Simulation summary

When an O atom (bonded to 1 In and 3 Zn at 2.00 to 2.23 Å) in amorphous InGaZnO4 (a-InGaZnO4) (defect-free, melt-quenched sample 6) is calculated with r2SCAN with semicore states (remark: such values missed their lab check; a learned potential made the glass), the ¹⁷O NMR quadrupolar coupling parameter C_Q is 2.97 MHz.